Simulation summary

| compound | space group | case | theory | result |
|---|---|---|---|---|
| orthorhombic iodine monochloride (ICl) | Cmcm | tellurium dopant on an iodine site (Te_I), 1 in 16 | r²SCAN+D3(BJ) | lattice constant a 6.816 Å; lattice constant b 4.853 Å; lattice constant c 8.339 Å; mean distance from the doped site to its 2 nearest neighbours 2.577 Å; change in volume per atom -0.601 % |
| (10-10)-oriented trigonal Y₃PTe₂ surface | P-3m1 | 10.7 Å film | r²SCAN+SOC | surface energy 1.1 J/m² |
| argyrodite Li₆PO₅Br | - | neutral oxygen vacancy defect (Vac_O) (6-fold site), 52-atom cell | DFT-HSE06 | calculated widest gap near the Fermi level 4.087 eV; calculated gap between filled and empty levels 3.220 eV |
| (001)-oriented monoclinic TiTaO₄ surface | P2/c | 7.5 Å film | DFT-HSE06 | net magnetic moment 0.2 μB per atom |